Calculated properties

Q: What does r2SCAN give for a nearest-neighbor F_C–Ti_Si pair in 4H-SiC (in its lowest form at each charge) (remark: not checked against measurements)?
A: The algebraically smallest eigenvalue of Pij, the elastic dipole tensor, in the +3 charge state with EF at the valence-band edge (positive if the crystal expands) is 0.5 eV, the median eigenvalue of Pij for q = +3 and EF = Ev (positive = lattice expansion) is 16.4 eV and the highest elastic dipole principal value for the defect with charge +3, Fermi level at the top of the valence band (expansion positive) is 18.7 eV.

Q: What does HSE06 give for a nearest-neighbor Y_Al–Oᵢ pair in α-Al₂O₃ (space group R3̄c) (in its lowest form at each charge) (remark: not checked against measurements)?
A: The lowest principal elastic dipole moment at charge 0 (positive sign: defect expands the lattice) is 26.3 eV, the middle principal value of the elastic dipole tensor Pij at q = 0 (positive = expands the crystal) is 31.9 eV and the largest principal value of the elastic dipole tensor in charge state 0 (positive for lattice expansion) is 53.4 eV.

Q: What does r2SCAN give for Moᵢ in hexagonal GaN (in the lowest form on its migration path) (remark: a rival form or path lies close; the supercell may bias an open shell's anisotropy; not checked against measurements)?
A: The algebraically smallest eigenvalue of Pij, the elastic dipole tensor, in the +2 charge state with EF at the valence-band edge (positive if the crystal expands) is 16.9 eV, the median eigenvalue of Pij for q = +2 and EF = Ev (positive = lattice expansion) is 23.6 eV and the highest elastic dipole principal value for the defect with charge +2, Fermi level at the top of the valence band (expansion positive) is 29.2 eV.

Task: estimate the HSE06 result for N on O's site next to Zr on Si's site in α-quartz SiO2 (space group P3221) (in its lowest form at each charge) (remark: the supercell may bias an open shell's anisotropy; depends on the cell's size; not checked against measurements).
Answer: algebraically smallest eigenvalue of Pij, the elastic dipole tensor, in the +2 charge state with EF at the valence-band edge (positive if the crystal expands) -21.8 eV, median eigenvalue of Pij for q = +2 and EF = Ev (positive = lattice expansion) 3.1 eV and highest elastic dipole principal value for the defect with charge +2, Fermi level at the top of the valence band (expansion positive) 15.2 eV

Q: What does HSE06 give for a nearest-neighbor N_O–Ta_Hf pair in o-HfO₂ (space group Pca2₁) (in its lowest form at each charge) (remark: the supercell may bias an open shell's anisotropy; not checked against measurements)?
A: The algebraically smallest eigenvalue of Pij, the elastic dipole tensor, in the +1 charge state with EF at the valence-band edge (positive if the crystal expands) is -5.8 eV, the median eigenvalue of Pij for q = +1 and EF = Ev (positive = lattice expansion) is -2.6 eV and the highest elastic dipole principal value for the defect with charge +1, Fermi level at the top of the valence band (expansion positive) is 0.6 eV.